{"compound": "3R-molybdenum disulphide", "space_group": "R3m, rhombohedral", "method": "PBE+D3(BJ)", "mean electron effective mass [electron masses]": 0.61, "measured": "MoS2 (P63/mmc): electron mass 0.85 m_e (approximate, electron-doped surface layer, density of order 1e13 cm-2, ARPES)"}
{"compound": "ordered In0.5Al0.5Sb0.5As0.5", "space_group": "P3m1, trigonal", "method": "optB86b-vdW", "volume [Å³ per atom]": 29}